DFT results

## a bilayer of boron phosphide on MoSSe (S-Mo-Se from the bottom) midway between AbA Bc and AbA Ca stacking, sites lettered from the bottom, anions in capitals, strained to a common lattice
r2SCAN+rVV10 results
remark: not checked against measurements
energy vs. the AbA Bc stacking: 25.65 meV per unit cell
d_int (distance between the layers' facing atomic planes): 3.632 Å
electrostatic potential difference (vacuum above minus vacuum below): 864.4 mV